Simulation summary

1. Ba2La3Cr3Ti2O15 in Cmmm: r2SCAN+U electron mass (along c) 0.93 m_e, electron mass (along a) 15 m_e